{"compound": "CaSnCl4", "space_group": "C2/m", "method": "HSE06", "ΔEf [eV per atom]": -1.77}
{"compound": "orthorhombic Sc4P3S", "space_group": "Cmmm", "method": "r²SCAN+rVV10", "ΔEf [eV per atom]": -1.88}
{"compound": "beta-hafnium molybdate", "space_group": "C2/c", "method": "r²SCAN+rVV10", "ΔEf [eV per atom]": -2.60}
{"compound": "rhombohedral Ni15O16", "space_group": "R-3m", "method": "r2SCAN", "ΔEf [eV per atom]": -1.13}
{"compound": "triclinic GaS2", "space_group": "P-1", "method": "r²SCAN+rVV10", "ΔEf [eV per atom]": -0.56}
{"compound": "NpNiRu", "space_group": "Imma", "method": "r2SCAN", "ΔEf [eV per atom]": -0.28}
{"compound": "tetragonal SnHgRb2Se4", "space_group": "I-42m", "method": "r2SCAN", "ΔEf [eV per atom]": -0.88}
{"compound": "ilmenite-type manganese metastannate", "method": "r2SCAN", "ΔEf [eV per atom]": -1.87}
{"compound": "orthorhombic In5As3S3", "space_group": "Pmm2", "method": "HSEsol", "ΔEf [eV per atom]": -0.46}
{"compound": "hexagonal PdLaSb", "space_group": "P63/mmc", "method": "r²SCAN+rVV10", "ΔEf [eV per atom]": -1.26}
{"compound": "cubic IrMnCl6", "space_group": "Fm-3m", "method": "r2SCAN", "ΔEf [eV per atom]": -0.76}
{"compound": "rhombohedral ZnHgSeS", "space_group": "R3m", "method": "HSE06", "ΔEf [eV per atom]": -0.58}
{"compound": "tetragonal CdMg4Te5", "space_group": "I-4", "method": "r²SCAN+rVV10", "ΔEf [eV per atom]": -0.93}
{"compound": "orthorhombic copper zinc silicon sulfide (Cu2ZnSiS4)", "space_group": "Pmn21", "method": "HSE06", "ΔEf [eV per atom]": -0.70}
{"compound": "trigonal AuGeTe", "space_group": "P-3m1", "method": "r²SCAN+D4", "ΔEf [eV per atom]": 0.08}
{"compound": "orthorhombic Ga3Fe3Mn2", "space_group": "Pmmm", "method": "r2SCAN", "ΔEf [eV per atom]": -0.13}
{"compound": "tetragonal In2Pd8Sb", "space_group": "P4/mmm", "method": "r2SCAN", "ΔEf [eV per atom]": -0.50}
{"compound": "rhombohedral strontium arsenate (Sr3(AsO4)2)", "space_group": "R-3m", "lab value": "formation enthalpy = -800.7 kcal/mol (single crystal, 298 K)", "method": "r²SCAN+rVV10", "ΔEf [eV per atom]": -2.58}
{"compound": "tetragonal InAgBa2O4", "space_group": "P4/mmm", "method": "r2SCAN", "ΔEf [eV per atom]": -2.06}
{"compound": "tetragonal Ca5Si2Sb", "space_group": "I4/mcm", "method": "r2SCAN", "ΔEf [eV per atom]": -0.81}
{"compound": "Sc3Cu", "space_group": "Pnma", "method": "r2SCAN", "ΔEf [eV per atom]": -0.13}
{"compound": "orthorhombic indium phosphate (InPO4)", "space_group": "Pnma", "method": "HSE06", "ΔEf [eV per atom]": -2.12}
{"compound": "tetragonal CrFeTeO6", "space_group": "P-421m", "method": "r2SCAN", "ΔEf [eV per atom]": -1.66}
{"compound": "Ti5Nb3", "space_group": "P4/mmm", "method": "r2SCAN", "ΔEf [eV per atom]": 0.07}
{"compound": "monoclinic holmium oxysulfate (Ho2O2(SO4))", "space_group": "C2/c", "method": "r2SCAN", "ΔEf [eV per atom]": -2.97}
{"compound": "orthorhombic SnTi2Si3", "space_group": "Pmmn", "method": "r2SCAN", "ΔEf [eV per atom]": -0.32}
{"compound": "rhombohedral Zn2TeS", "space_group": "R3m", "method": "r²SCAN+rVV10", "ΔEf [eV per atom]": -0.67}
{"compound": "MgPd2", "space_group": "Pnma", "method": "r2SCAN", "ΔEf [eV per atom]": -0.59}
{"compound": "monoclinic Ir2Mn", "space_group": "Cm", "method": "r2SCAN", "ΔEf [eV per atom]": -0.28}
{"compound": "tetragonal double perovskite WCaSr2O6", "method": "r2SCAN", "ΔEf [eV per atom]": -3.04}
{"compound": "CaSc2Te4", "space_group": "C2/m", "method": "r²SCAN+rVV10", "ΔEf [eV per atom]": -1.57}
{"compound": "orthorhombic Pd2Se3", "space_group": "Pmmn", "method": "optB86b-vdW", "ΔEf [eV per atom]": -0.25}